First-principles data

When BaNi3V2O8(OH)2 (R-3m) is calculated with r2SCAN+U, the formation energy from the elements is -2.01 eV atom⁻¹.